First-principles data

At the GGA-PBE level, CoPd [C2/m] (+0.5% biaxial strain in the (100) plane) shows a magnetic moment per atom of 1.11 μB per atom. In experiments on unstrained CoPd (phase not stated), the saturation moment per atom is 1.16 μB.